BaAg2Sn3 in P6/mmm / HSE (remark: doubtful: the k-mesh, or the interpolation on it, may be too coarse) / DOS within ~0.2 eV of EF: 0.301 states/eV per atom